Computed values

Within DFT-PBEsol, the (10-10) surface of L11 PtAg (space group R-3m) (5.7 Å film) is found to have an E_vac − EF of 5.07 eV.
A (0001) film of cobalt (thickness ≈ 14 Å, Ni substituted for the outermost Co) was studied in DFT-PBE, where its E_vac − EF equals 4.86 eV.
The (110) surface of tetragonal TaNbRu2 (space group P4/mmm, no. 123) (4.3 Å thick layer) was studied in DFT-PBE, where its E_vac − EF equals 4.34 eV.
The (110) surface of Ti2HgSn (space group Pmmm) (4.8 Å film) was studied in DFT (LDA), where its E_vac − EF equals 4.55 eV.
Within DFT-r2SCAN, the (110) surface of orthorhombic PtCuAl4 (space group Cmme, no. 67) (8.9 Å thick layer) is found to have an E_vac − EF of 4.56 eV.
Within DFT-PBEsol, the (11-20) surface of rhombohedral Mn2NiAuSb2 (space group R3m, no. 160) (6.4 Å thick layer) is found to have an E_vac − EF of 4.53 eV.
Within optB86b-vdW, the (100) surface of SiC (space group Ama2) (4.3 Å film) is found to have an E_vac − EF of 4.96 eV. In the lab, SiC (6H, P63mc) shows a work function of 4.7 eV (300 K, n-type).
The (11-20) surface of NiAgAl2 (space group R-3m) (7.0 Å film) was studied in WC, where its E_vac − EF equals 4.26 eV.